Calculated properties

According to r2SCAN, Fe4Mo (space group No. 69) (remark: doubtful) has an electronic DOS in a window of about ±0.4 eV centered on the Fermi energy of 0.728 states/eV per atom, a spin polarisation near the Fermi level of -8.79 % and a largest local magnetic moment (spin contribution) of 2.760 μB. According to r²SCAN-L, Sc7Ti (space group No. 187) has an electronic DOS in a window of about ±0.4 eV centered on the Fermi energy of 1.706 states/eV per atom. At the LDA level, BaMn2OSb2 (space group No. 123) (fixed BaMn2As2O cell) shows an electronic DOS in a window of about ±0.4 eV centered on the Fermi energy of 0.707 states/eV per atom and a largest local magnetic moment (spin contribution) of 2.736 μB. According to HSE06, Cu2V (space group No. 63) has an electronic DOS in a window of about ±0.4 eV centered on the Fermi energy of 0.430 states/eV per atom and a maximum zone-centre vibrational frequency of the computational cell of 294.4 cm-1. According to HISS, C3Sc2Zr4 (space group No. 12) has an electronic DOS in a window of about ±0.4 eV centered on the Fermi energy of 0.424 states/eV per atom, a Hill shear modulus of 68.19 GPa, a Young's modulus E in the Hill approximation of 171.8 GPa, a maximum zone-centre vibrational frequency of the computational cell of 600.2 cm-1, an excess enthalpy over a mechanical mixture of R-3m Sc2C and R-3m Zr2C of 19.46 meV atom⁻¹ and a ν_VRH of 0.259. At the PBEsol level, Ca2IrPdZn (space group No. 8) shows an electronic DOS in a window of about ±0.4 eV centered on the Fermi energy of 0.382 states/eV per atom. According to r²SCAN+rVV10, Co2IrNi (space group No. 22) has an electronic DOS in a window of about ±0.4 eV centered on the Fermi energy of 0.783 states/eV per atom, a spin polarisation near the Fermi level of -40.68 %, a largest local magnetic moment (spin contribution) of 2.043 μB and an excess enthalpy over a mechanical mixture of I41/amd IrCo and I41/amd NiCo of -26.61 meV atom⁻¹. At the LAK level, Ru3PtCu2Al6 (space group I4mm) shows an electronic DOS in a window of about ±0.4 eV centered on the Fermi energy of 0.267 states/eV per atom. According to r²SCAN+SOC, Bi2GaSbSnZn (space group No. 44) (remark: doubtful) has an electronic DOS in a window of about ±0.4 eV centered on the Fermi energy of 0.129 states/eV per atom. According to r²SCAN+rVV10, C6Mo3Si2Ti (space group No. 156) (ε = +1.5% along [0001], all other strain components zero) has an electronic DOS in a window of about ±0.4 eV centered on the Fermi energy of 0.420 states/eV per atom. At the r²SCAN+SOC level, Ba2SrCu6Ga3 (space group C2/m) (remark: doubtful) shows an electronic DOS in a window of about ±0.4 eV centered on the Fermi energy of 0.537 states/eV per atom. At the PBEsol level, ordered In3SbSe0.5S1.5 (space group No. 38) shows an electronic DOS in a window of about ±0.4 eV centered on the Fermi energy of 0.315 states/eV per atom and a maximum zone-centre vibrational frequency of the computational cell of 234.2 cm-1. According to r²SCAN+rVV10, V2MoTe6 (space group C2/m) has an electronic DOS in a window of about ±0.4 eV centered on the Fermi energy of 0.459 states/eV per atom. At the LDA level, Ca3Lu2Ni6Y (space group No. 65) shows an electronic DOS in a window of about ±0.4 eV centered on the Fermi energy of 0.587 states/eV per atom. At the optB88-vdW level, Ta5W3N8 (space group C2/m) shows an electronic DOS in a window of about ±0.4 eV centered on the Fermi energy of 0.366 states/eV per atom. At the r²SCAN+SOC level, C6CrNb2TaV2 (space group No. 5) (remark: not the ground state) shows an electronic DOS in a window of about ±0.4 eV centered on the Fermi energy of 0.423 states/eV per atom, a largest local magnetic moment (spin contribution) of 2.304 μB and a magnitude of the largest atomic orbital magnetic moment of 0.003 μB.